Calculated properties

CrGe2S3 (No. 71), +2.4% uniaxial strain along [001], other dimensions held by LDA -> net magnetic moment μ 0.67 μ_B/atom
chromium monocarbide (No. 187), on the lattice of MoC by PBEsol -> net magnetic moment μ 0.00 μ_B/atom